Calculated properties

PBE0 predicts that Y7AlSi8O28 (space group P2) has a mass density of 3.99 g/cc and a decomposition energy (negative if stable) of 28 meV per atom. DFT (r2SCAN) predicts that the (116) surface of Ba3AgCdS3F3 (space group P-4m2) has a surface energy γ of 0.6 J/m2. hybrid DFT (HSE06) gives LiMgCd2BeInS6 (space group P2/m) a computed electronic band gap of 2.9 eV. hybrid DFT (HSE06) gives Ca4GdO4N (space group I4/m) a computed electronic band gap of 2.4 eV.